When I3 Rb1 Si1 in R3m is calculated with r2SCAN+rVV10, the net magnetic moment μ is 0.0 Bohr magnetons per atom.